Calculated properties

| crystal | symmetry | functional | remark | electronic thermal conductivity by Wiedemann Franz at 300 K [W/(m K)] | bulk over shear modulus | longitudinal sound speed [km/s] | transverse sound speed [km/s] | mean sound speed [km/s] | Debye temperature [K] | minimum lattice thermal conductivity [W/(m K)] |
|---|---|---|---|---|---|---|---|---|---|---|
| MgAg2Sn | P4/mmm | r²SCAN | metallic, and in good metals electrons carry most of the heat | 99 | 3.21 | 3.72 | 1.75 | 1.96 | 218 | 0.56 |
| ZrNi4Sn | F-43m | r²SCAN | metallic, and in good metals electrons carry most of the heat | 11 | 2.56 | 5.49 | 2.78 | 3.12 | 390 | 1.1 |